{"formula": "CuGePS", "sg": "Pnma", "xc": "a learned potential, which relaxed it where DFT didn't", "volume of the structure optimised with an ML potential alone [Å³ per atom]": 18.56, "formation energy of the structure optimised solely with a machine-learnt potential [eV per atom]": -0.229, "E_hull (ML potential only, no DFT relaxation) [meV atom⁻¹]": 63}
{"formula": "nickel copper beryllium silicide (Ni₂CuBe₂Si)", "sg": "P4/mmm", "xc": "a learned potential, which relaxed it where DFT didn't", "volume of the structure optimised with an ML potential alone [Å³ per atom]": 9.80, "formation energy of the structure optimised solely with a machine-learnt potential [eV per atom]": -0.303, "E_hull (ML potential only, no DFT relaxation) [meV atom⁻¹]": 68}